Simulation summary

r²SCAN+rVV10 predicts that the removal of one surface atom as AgO(g) on initially bare Ag(100), after adsorbing 6.0 O per nm² (1.33 nm² cell) (remark: not checked against measurements; an upper bound) has a minimum removal energy over the sites sampled, any ligands coming from the surface of 4.60 eV.
PBEsol ΔSCF on r²SCAN+rVV10 geometries predicts that an F atom (bonded to 2 La of the surface) of reacted SF6 (split into F4S (on La) and 2 × F (on La)) on adsorbate-free hexagonal La2O3(0001) (coverage 0.83 per nm²) (remark: its lab check passed, but had no case like this; other products may be lower; a little less sure, as it converged slowly) has an EB(F 1s) (adsorbate-free surface E_vac = 0, calibrated to one experimental line) of 688.67 eV.